When cleavage along a (10-10) plane doped with Si at Al sites in hexagonal AlN in P6_3mc (wurtzite structure, 1.62 Si per nm² or 1 per 4 primitive cells of the plane, neutral cell, cut between atomic planes 1.79 Å apart, with Al and N outermost on both sides) is calculated with r²SCAN, the cleavage stress σ at an opening of 2.2 Å (unrelaxed) is 5.26 GPa. We ran r²SCAN on cleavage through a sheet of Si on Co sites in the (111) plane of CoSi2 in Fm-3m (fluorite-type structure, 2.05 Si per nm² or 1 per 4 primitive cells of the plane, neutral cell, cut between atomic planes 1.53 Å apart, with Si outermost on both sides) and found that its cleavage stress σ at an opening of 0.25 Å (unrelaxed) is 26.1 GPa, its cleavage stress σ at an opening of 0.45 Å (unrelaxed) is 29.8 GPa, its cleavage stress σ at an opening of 0.65 Å (unrelaxed) is 27.2 GPa, its cleavage stress σ at an opening of 0.9 Å (unrelaxed) is 20.2 GPa, its cleavage stress σ at an opening of 1.4 Å (unrelaxed) is 6.95 GPa and its cleavage stress σ at an opening of 2.2 Å (unrelaxed) is 2.34 GPa. When cleavage along a (111) plane doped with Mo at Rh sites in cubic Rh in Fm-3m (4.0 Mo per nm² or 1 per 4 primitive cells of the plane, neutral cell, cut between atomic planes 2.19 Å apart) is calculated with r²SCAN (remark: r2SCAN probably overstates the clean faces' magnetism), the cleavage stress σ at an opening of 0.25 Å (unrelaxed) is 30.5 GPa, the cleavage stress σ at an opening of 0.45 Å (unrelaxed) is 36.3 GPa, the cleavage stress σ at an opening of 0.65 Å (unrelaxed) is 34.7 GPa, the cleavage stress σ at an opening of 0.9 Å (unrelaxed) is 29.0 GPa, the cleavage stress σ at an opening of 1.4 Å (unrelaxed) is 16.6 GPa and the cleavage stress σ at an opening of 2.2 Å (unrelaxed) is 5.45 GPa.